HSE06 hybrid DFT gives hexagonal Ga2S3 (P61) (-1% biaxial strain in the (0001) plane) a calculated smallest direct gap of 2.948 eV. As measured, unstrained Ga2S3 (Cc) has a band gap of 3.2 eV.
r2SCAN0 predicts that monoclinic ordered CaZr0.5Ti0.5O3 (C2/m, monoclinic) has a calculated smallest direct gap of 5.535 eV.